{"compound": "monoclinic InRb₂CsCl₆", "space_group": "P2₁/c, monoclinic", "method": "r2SCAN+rVV10", "mean Bader charge (Cs) [e]": 0.87, "mean Bader charge (Rb) [e]": 0.87, "mean Bader charge (In) [e]": 1.76, "mean Bader charge (Cl) [e]": -0.73}
{"compound": "monoclinic Zn₃V₄Hf₂C₃", "space_group": "C2/c, monoclinic", "method": "DFT (r2SCAN)", "formation energy [eV/atom]": -0.6}